Crystal & Case & Method & Remark & Result \\
\hline
coherent periodic TiO2/SiO2 multilayer in the anatase structure with (100)-oriented layers & alternating 2 and 2 cation layers, stress-free, space group P2/m & r2SCAN+rVV10 & not checked against measurements & average Ti bond length 1.899 angstrom; shortest Ti bond length 1.775 angstrom; effective coordination number (ECoN) of Ti 5.2; maximum Ti displacement from the ideal position 0.41 angstrom; average Si bond length 1.739 angstrom; shortest Si bond length 1.643 angstrom \\
rutile TiO2 with 1 Nd for Ti and 1 interstitial H in 16 formula units & lowest arrangement found, stress-free, space group P1 & r2SCAN+rVV10 & not checked against measurements; the rutile cell is partly reconstructed; the rutile cell can't hold a distortion that may lower it & average Ti bond length 1.950 angstrom; shortest Ti bond length 1.821 angstrom; effective coordination number (ECoN) of Ti 5.7; maximum Ti displacement from the ideal position 0.22 angstrom; average Nd bond length 2.290 angstrom; shortest Nd bond length 2.220 angstrom \\